ordered NbW₀.₂₅Mo₀.₇₅ (P4/mmm, #123) by DFT-r2SCAN => intraband plasma frequency 7.77 eV, rms band velocity at the Fermi level 8.32 ×10⁵ m/s, resistivity–mean free path product (ρλ) 7.17 ×10⁻¹⁶ Ω m², ħω_p,min 7.29 eV, maximum plasma energy ħω_p 8.00 eV, ρλ product along the best axis 6.75 ×10⁻¹⁶ Ω m²
SrCu9Al4 (I4/mcm) by DFT-r2SCAN => intraband plasma frequency 4.38 eV, rms band velocity at the Fermi level 4.92 ×10⁵ m/s, resistivity–mean free path product (ρλ) 13.6 ×10⁻¹⁶ Ω m², ħω_p,min 3.95 eV, maximum plasma energy ħω_p 5.13 eV, ρλ product along the best axis 10.2 ×10⁻¹⁶ Ω m²
HfPd₂Zn (P4/mmm, #123) by DFT-r2SCAN => intraband plasma frequency 4.97 eV, rms band velocity at the Fermi level 5.29 ×10⁵ m/s, resistivity–mean free path product (ρλ) 11.1 ×10⁻¹⁶ Ω m², ħω_p,min 4.29 eV, maximum plasma energy ħω_p 5.28 eV, ρλ product along the best axis 10.9 ×10⁻¹⁶ Ω m²
Ti₂ZnB₂ (Cmmm, #65) by DFT-r2SCAN => intraband plasma frequency 3.66 eV, rms band velocity at the Fermi level 4.46 ×10⁵ m/s, resistivity–mean free path product (ρλ) 17.4 ×10⁻¹⁶ Ω m², ħω_p,min 3.28 eV, maximum plasma energy ħω_p 3.90 eV, ρλ product along the best axis 15.3 ×10⁻¹⁶ Ω m²
YbGa₂ (P6/mmm, #191) by DFT-r2SCAN => intraband plasma frequency 4.94 eV, rms band velocity at the Fermi level 5.44 ×10⁵ m/s, resistivity–mean free path product (ρλ) 11.3 ×10⁻¹⁶ Ω m², ħω_p,min 4.38 eV, maximum plasma energy ħω_p 5.90 eV, ρλ product along the best axis 8.17 ×10⁻¹⁶ Ω m²
Pd₂CrTe₆ (C2/m, #12) by r2SCAN+rVV10 => intraband plasma frequency 2.59 eV, rms band velocity at the Fermi level 4.62 ×10⁵ m/s, resistivity–mean free path product (ρλ) 36.5 ×10⁻¹⁶ Ω m², ħω_p,min 2.13 eV, maximum plasma energy ħω_p 3.09 eV, ρλ product along the best axis 26.9 ×10⁻¹⁶ Ω m²
ScRhCuZn (I4̄m2, #119) by DFT-r2SCAN => intraband plasma frequency 4.81 eV, rms band velocity at the Fermi level 5.71 ×10⁵ m/s, resistivity–mean free path product (ρλ) 12.6 ×10⁻¹⁶ Ω m², ħω_p,min 3.52 eV, maximum plasma energy ħω_p 6.68 eV, ρλ product along the best axis 6.44 ×10⁻¹⁶ Ω m²
Zr₃Pd₂Zn₄ (Cccm, #66) by DFT-r2SCAN => intraband plasma frequency 3.65 eV, rms band velocity at the Fermi level 4.12 ×10⁵ m/s, resistivity–mean free path product (ρλ) 17.1 ×10⁻¹⁶ Ω m², ħω_p,min 2.15 eV, maximum plasma energy ħω_p 5.55 eV, ρλ product along the best axis 8.15 ×10⁻¹⁶ Ω m²
Hf₂NiN (Cmcm, #63) by DFT-r2SCAN => intraband plasma frequency 3.94 eV, rms band velocity at the Fermi level 3.97 ×10⁵ m/s, resistivity–mean free path product (ρλ) 14.0 ×10⁻¹⁶ Ω m², ħω_p,min 3.37 eV, maximum plasma energy ħω_p 4.36 eV, ρλ product along the best axis 12.2 ×10⁻¹⁶ Ω m²
Mg2Pd8Sn (C2/m) by DFT-r2SCAN => intraband plasma frequency 4.26 eV, rms band velocity at the Fermi level 5.71 ×10⁵ m/s, resistivity–mean free path product (ρλ) 17.2 ×10⁻¹⁶ Ω m², ħω_p,min 3.50 eV, maximum plasma energy ħω_p 4.79 eV, ρλ product along the best axis 14.3 ×10⁻¹⁶ Ω m²
Ta3Fe (Pm-3n) by DFT-r2SCAN => intraband plasma frequency 1.98 eV, rms band velocity at the Fermi level 1.84 ×10⁵ m/s, resistivity–mean free path product (ρλ) 26.1 ×10⁻¹⁶ Ω m²
Ti₂Rh₅Ga (Pbam, #55) by DFT-r2SCAN => intraband plasma frequency 2.88 eV, rms band velocity at the Fermi level 2.76 ×10⁵ m/s, resistivity–mean free path product (ρλ) 18.0 ×10⁻¹⁶ Ω m², ħω_p,min 2.33 eV, maximum plasma energy ħω_p 3.26 eV, ρλ product along the best axis 14.4 ×10⁻¹⁶ Ω m²
BaZn₅ (P6/mmm, #191) by DFT-r2SCAN => intraband plasma frequency 5.39 eV, rms band velocity at the Fermi level 7.31 ×10⁵ m/s, resistivity–mean free path product (ρλ) 13.2 ×10⁻¹⁶ Ω m², ħω_p,min 4.98 eV, maximum plasma energy ħω_p 6.13 eV, ρλ product along the best axis 10.7 ×10⁻¹⁶ Ω m²
Hf4TiIn (C2/m) by DFT-r2SCAN => intraband plasma frequency 2.83 eV, rms band velocity at the Fermi level 2.79 ×10⁵ m/s, resistivity–mean free path product (ρλ) 18.5 ×10⁻¹⁶ Ω m², ħω_p,min 2.48 eV, maximum plasma energy ħω_p 3.32 eV, ρλ product along the best axis 14.1 ×10⁻¹⁶ Ω m²
Sc₂PtAl (P4/mmm, #123) by DFT-r2SCAN => intraband plasma frequency 4.30 eV, rms band velocity at the Fermi level 6.24 ×10⁵ m/s, resistivity–mean free path product (ρλ) 17.1 ×10⁻¹⁶ Ω m², ħω_p,min 3.54 eV, maximum plasma energy ħω_p 4.63 eV, ρλ product along the best axis 14.8 ×10⁻¹⁶ Ω m²
CaHf2N3 (Immm) by DFT-r2SCAN => intraband plasma frequency 3.09 eV, rms band velocity at the Fermi level 4.14 ×10⁵ m/s, resistivity–mean free path product (ρλ) 24.5 ×10⁻¹⁶ Ω m², ħω_p,min 2.54 eV, maximum plasma energy ħω_p 3.89 eV, ρλ product along the best axis 15.4 ×10⁻¹⁶ Ω m²